Crystal & Case & Theory & Remark & Result \\
\hline
one Cl atom on defective freestanding ML 1H-MoS₂ (single S vacancy in the top plane) & - & RPBE-D3(0) on r2SCAN+rVV10 geometries & r2SCAN+rVV10 missed the one such barrier measured; bonds of the sheet break open; new bonds form within the sheet; the guest pulls one of the sheet's atoms from its place; the atom probably desorbs more easily than it passes; partly strain, at r2SCAN+rVV10's lattice constant & above-to-below crossing barrier from the landing site 6.47 eV; activation energy for crossing the sheet upward from its landing site 4.58 eV \\
rhombohedral LaAlO₃ & pair made of a hafnium-on-aluminum substitution and a vacant oxygen site, lowest formation energy configuration for each q & DD-r2SCAN & rough, as the host's stress is far from linear; not checked against measurements & relaxation volume of the defect with charge -1, electron chemical potential at the VBM 13.5 Å3; trace of the relaxation volume tensor for q = -1, EF at the CBM 14.8 Å3 \\